Simulation summary

| crystal | symmetry | method | V/N [A^3/atom] |
|---|---|---|---|
| rhombohedral AgCo2SeCl3 | R-3m | r²SCAN | 21.4 |
| rhombohedral BaMgS2 | R-3m | r²SCAN+rVV10 | 24.3 |